First-principles data

[r2SCAN meta-GGA] ordered Cd0.125Zn0.875O (P3m1, trigonal), neutral missing oxygen atom (site 5 of 8), 64-atom supercell: mean radial displacement of the defect's first coordination shell (positive outward) = -0.172 Å, maximum host-atom displacement = 0.323 Å
[HSE12] (010) KCNSe surface (P2_1/c, monoclinic), 3.7 Å slab: ionization potential = 6.09 eV
[MACE-MPA-0+D3(BJ) (machine-learned potential)] stannite-type Cu2CoGeS4, boron substitutional on germanium, 1/4 substitution (remark: not the ground state): energy of substitution = 0.14 eV
[HSE06 hybrid DFT] NiAs-type TiSe (P6_3/mmc, hexagonal), molybdenum substitutional on titanium, 1/18 substitution (remark: doubtful: the k-mesh, or the interpolation on it, may be too coarse): average DOS within approximately ±0.4 eV of the Fermi level = 0.442 states/eV per atom
[optPBE-vdW] (100) Ag3AsS4 surface (I-42m, tetragonal), 11.3 Å slab: ionization potential = 6.13 eV
[r²SCAN+D3(BJ)-ATM] HfNbSn2S8, neutral missing tin atom (site 2 of 2) in a sheet, 36-atom supercell: average DOS within approximately ±0.4 eV of the Fermi level = 0.262 states/eV per atom
[HSEsol] (110) Ti3AlO surface (Cmcm, orthorhombic), 11.6 Å slab: average DOS within approximately ±0.2 eV of the Fermi level = 0.506 states/eV per atom
[r²SCAN+SOC] HfZr3Mo4Si4 (Pm, monoclinic): theoretical E_gap = 0.00 eV
[HSE06 hybrid DFT] (110) Ru2PtNiAl4 surface (P4mm, tetragonal), 6.4 Å slab (remark: doubtful: it includes the strain energy of another functional's geometry): specific surface energy = 1.98 J/m²
[PBEsol+D3(BJ)] GeAs2 (Pbam, orthorhombic): theoretical smallest direct gap = 0.654 eV [measured: band gap = 1.06 eV (orthorhombic GeAs2 type)]
[rev-vdW-DF2] (010) IrP2 surface (P2_1/c, monoclinic), 5.8 Å slab (remark: doubtful: it includes the strain energy of another functional's geometry): specific surface energy = 1.91 J/m²
[PBEsol+DMFT] PdPtGe (P4/nmm): theoretical E_gap = 0.00 eV
[SOGGA] Ta3RhCo8 (P2/m, monoclinic), zirconium substitutional on tantalum (next to 10 Co and 2 Rh), 1/6 substitution (remark: doubtful: it includes the strain energy of another functional's geometry): energy of substitution = 0.26 eV
[r2SCAN meta-GGA] SrGaSi (P-6m2, hexagonal), germanium substitutional on gallium, 1/8 substitution: unit-cell edge length a = 4.181 Å, length of lattice vector c = 4.722 Å, doped-site bond distance d_avg, averaged over the 3 nearest neighbours = 2.446 Å, volume change per atom = -0.180 %
[mBEEF] InSbSe2 (R-3m), P substituting for Se, 1 in 14 (remark: doubtful: it includes the strain energy of another functional's geometry): energy of substitution = 0.85 eV
[r2SCAN meta-GGA] Ga3Al3N5P (Cm, monoclinic), neutral aluminum interstitial, 36-atom supercell: theoretical widest DOS gap near the Fermi level E_F = 0.559 eV, theoretical energy gap between occupied and unoccupied states = 0.000 eV